Calculated properties

compound; symmetry; system; expt.; method; remark; result
ordered Ge0.7Si0.3; R3m, no. 160; neutral Ge vacancy (VGe) (site 1 of 7), 40-atom cell, Ge-rich; -; revPBE; doubtful: it includes the strain energy of another functional's geometry; ΔE_f 2.12 eV
ordered ZrGe0.5Si0.5O4; I-4, no. 82; -; -; r²SCAN+D3(BJ); -; average volume per atom 10.1 Å³ per atom
1T-PtSe2; P-3m1; sheet, 4 layers; -; LDA; -; work function Φ 5.02 eV
NbMoRu2; P4/mmm, no. 123; Zr substitutional on Nb (ZrNb), 1 in 8; -; PBE; -; average DOS within approximately ±0.4 eV of the Fermi level 1.053 states/eV per atom
galena (PbS); Fm-3m, no. 225; (001) face, 5.9 Å film; PbS (Fm-3m): ionisation energy = 5 eV (photoemission threshold); LDA; -; ionisation energy 4.66 eV
ordered Sn0.25Si0.5Ge0.25; R3m, no. 160; -; -; GFN1-xTB (tight binding); -; average volume per atom 25.1 Å³ per atom
ZnI2O6; P3; sheet, 1 layer; -; PBE+D3(BJ); doubtful; EA 1.63 eV
rock-salt ZrN; Fm-3m; (001) surface, 13.7 Å film; -; SevenNet-0 (machine-learned potential); -; surface energy per unit area 1.06 J m-2
diamond-cubic Ge; Fd-3m, no. 227; substitutional N (NGe), 1 in 32; -; PBEsol; -; average DOS within approximately ±0.4 eV of the Fermi level 0.115 states/eV per atom
Cd6Te5Se; P31m, no. 157; -; -; PET-OMat-S+D3(BJ) (machine-learned potential); -; "elastic stiffness c44 10.22 GPa; polycrystalline Poisson's ratio ν (Hill average) 0.363; polycrystalline P-wave velocity 3.156 km/s; transverse sound velocity v_t of the polycrystalline aggregate 1.463 km/s; elastic Debye temperature θ_D 152.0 K"
MnCoGe2; C2/m, no. 12; -; -; MACE-MPA-0 (machine-learned potential); -; heat of formation -0.18 eV atom⁻¹
ordered Zn0.25Cd0.75O; P-43m, no. 215; -; -; r2SCAN; -; average volume per atom 15.2 Å³ per atom
PbAl2SnO6; R3, no. 146; -; -; PBE; -; incompressibility 147 GPa
(111) L12 TaCo3 surface; Pm-3m, no. 221; 8.3 Å film; -; PBEsol; -; "average nearest-neighbor distance 2.473 Å; slab thickness between the outermost nuclei 6.093 Å; separation of the closest pair of atoms 2.469 Å"
(010) ordered In0.25Al0.75As surface; Cm, no. 8; 10.2 Å film; -; PBEsol; -; "average nearest-neighbor distance 2.465 Å; slab thickness between the outermost nuclei 8.920 Å; separation of the closest pair of atoms 2.417 Å"
CaS; I4/mmm, no. 139; neutral H interstitial (H_i), under -1.5% of biaxial strain in the (001) plane, 32-atom cell; undoped CaS (Fm-3m): band gap = 4.41 eV; PBEsol; -; "calculated maximum gap around the Fermi energy 0.851 eV; calculated E_LUMO − E_HOMO 0.461 eV"
(001) SnSe2 surface; Fd-3m, no. 227; 11.1 Å film; SnSe2 (phase not stated): smallest direct gap = 1.97 eV (single crystal, 77 K, allowed direct transitions, n-type, optical absorption); HSE06@PBE; -; calculated E_g^dir 0.887 eV
LiAlSi; P4/nmm; -; -; r²SCAN+D3(BJ); -; average DOS within approximately ±0.2 eV of the Fermi level 0.091 states/eV per atom
CoSb3 skutterudite; -; neutral Sb vacancy (VSb), 32-atom cell, Sb-rich; -; SCAN; doubtful: it includes the strain energy of another functional's geometry; ΔE_f 2.91 eV
ordered Sc0.25In0.5Al0.25N; P2/m, no. 10; -; -; PBEsol; -; "direction-averaged optical dielectric constant 8.656; n_∞ (orientational average) 2.942"
CoNiCu; P3m1, no. 156; neutral Co vacancy (VCo), 27-atom cell; -; PBEsol; -; "mean outward displacement of first-shell atoms from the defect site -0.021 Å; maximum host-atom displacement Δr_max 0.053 Å"
Hf2TiSe6; P-3m1, no. 164; neutral Se vacancy (VSe) (site 2 of 3), 36-atom cell, from the pure elements; -; PET-OMat-S (machine-learned potential); doubtful: it includes the strain energy of another functional's geometry; ΔE_f 2.05 eV
alpha-quartz BeF2; P3121; (0001) surface, 10.6 Å film; -; r2SCAN; doubtful; "average nearest-neighbor distance 1.507 Å; separation of the closest pair of atoms 1.401 Å"
tetragonal FeTe; -; two-dimensional structure, 1 layer; -; PBE+D3(BJ); doubtful; "average DOS within approximately ±0.2 eV of the Fermi level 0.512 states/eV per atom; spin polarization ratio near the Fermi energy 6.15 %"
(100) BaNi2P2 surface; I4/mmm, no. 139; 5.9 Å film; -; PBE; -; surface energy per unit area 0.86 J m-2
α-Si3N4; P31c; C substituting for N (site 1 of 4), 1 in 16; -; PBEsol; -; "cell parameter a 7.790 Å; lattice parameter c 5.672 Å; average distance from the dopant site to its 3 nearest neighbors 1.820 Å; change in cell volume per atom 1.425 %"
(110) ScAuGe surface; F-43m, no. 216; 4.4 Å film; -; optB88-vdW; -; ionisation energy 4.08 eV
(010) Cu2SnS3 surface; Cc, no. 9; 17.1 Å film; -; HSE03; -; EA 4.82 eV
(11-20) ordered Sc0.75Al0.25N surface; R-3m, no. 166; 4.7 Å film; -; PBE; doubtful: it includes the strain energy of another functional's geometry; surface energy per unit area 2.88 J m-2
Cs3Rb3Cl3I2Br; Cmm2, no. 35; -; -; PBE; doubtful; harmonic mean of the directional hole effective masses 1.206 m0
GaAlSe3; Cm; -; -; PBEsol; -; heat of formation -0.62 eV atom⁻¹
KGeI3; R3m, no. 160; -; -; r2SCAN; -; harmonic mean of the directional hole effective masses 0.222 m0